Within ωB97M-V/C-PCM//B3LYP-D4, the aqueous cleavage of the Sn-O bond of Sn(CH3)2(OH)-OSn(OH)2CH3 (a cluster model of a tin-oxo resist) by water (microsolvated by 3 additional waters, hydrolysis in pure water) (remark: this method missed its lab check; no saddle was found, so a constrained structure stands in for it; includes the metal's uptake of water; the metal may hold too few waters; forms with a further bridge, which can be much lower, were left out) is found to have a Gibbs energy of activation Δ‡G from separated reactants (tin–oxygen bond cleavage, T = 25 °C) of 25.0 kJ/mol. Within PBE0-D3(BJ)/SMD//B3LYP-D4, the aqueous oxidation of the Ge-Ge bond of GeH3-GeH3 (a cluster model of germanium) by H2O2 (microsolvated by 3 additional waters, 1 mol/L etchant, concerted oxidation) (remark: this method missed its lab check) is found to have a G$_{TS}$ − G$_{reactants}$ (separated reactants) for making 2 Ge-O bonds and breaking Ge-Ge and O-O, at 25 °C of 162.3 kJ/mol. Within ωB97M-V/C-PCM//B3LYP-D4, the GeH$_{2}$(SiH$_{3}$)-H cluster modelling SiGe, with its Ge-H bond oxidized by CH3C(O)OOH + HF in aqueous solution (microsolvated by 3 additional waters, 1 M etchant with its components preassociated, oxidation in a single step) (remark: this method missed its lab check; probably too high, as this functional overestimates saddles with a long O-O bond) is found to have a ΔG‡ relative to separated reactants (Ge-O and H-O forming, Ge-H and O-O breaking, 25 °C) of 136.1 kJ/mol.